First-principles data

formula & space group & case & functional & remark & E − E(C2/m order, 71% unlike pairs) [meV/atom] \\
\hline
CsPdRbSe$_2$ & No. 12 & ordered C2/m structure with 43% unlike-atom pairs & r2SCAN+SOC & doubtful: it includes the strain energy of another functional's geometry & -3.305 \\